Boltzmann equation in PET-MAD, on a structure that the potential relaxed and DFT didn't, with Ge's mass set to 65.4 gives orthorhombic ZnGeN2 in Pna21 (temperature: 300, mass of: Ge, mass: 65.4) a mean phonon thermal conductivity at room temperature from ML-potential Boltzmann transport with mass substitution on one element of 63.70 W/(m K), a κL along the highest-κL direction with one element's mass modified (BTE, MLIP, 300 K) of 67.78 W/(m K), a smallest principal value of the MLIP-based BTE lattice thermal conductivity tensor at room temperature with the mass of one element artificially altered of 59.89 W/(m K), a lattice thermal conductivity anisotropy ratio κ_max/κ_min at room temperature (BTE, machine-learned potential, one element's mass changed) of 1.13, an average isotopically pure lattice thermal conductivity at room temperature (BTE, machine-learning potential, atomic mass of one element changed) of 69.11 W/(m K) and an average phonon linewidth-to-frequency ratio at room temperature from the Boltzmann transport equation using a machine-learned potential with the mass of one element altered of 0.70 %.
Boltzmann equation in PET-OMat, on a structure that the potential relaxed and DFT didn't, with Ga's mass set to 52 gives cubic Ga2MgO4 in Fd-3m (temperature: 300, mass of: Ga, mass: 52.0) a mean phonon thermal conductivity at room temperature from ML-potential Boltzmann transport with mass substitution on one element of 18.67 W/(m K), a κL along the highest-κL direction with one element's mass modified (BTE, MLIP, 300 K) of 18.67 W/(m K), a smallest principal value of the MLIP-based BTE lattice thermal conductivity tensor at room temperature with the mass of one element artificially altered of 18.67 W/(m K), a lattice thermal conductivity anisotropy ratio κ_max/κ_min at room temperature (BTE, machine-learned potential, one element's mass changed) of 1.00, an average isotopically pure lattice thermal conductivity at room temperature (BTE, machine-learning potential, atomic mass of one element changed) of 18.90 W/(m K) and an average phonon linewidth-to-frequency ratio at room temperature from the Boltzmann transport equation using a machine-learned potential with the mass of one element altered of 1.50 %.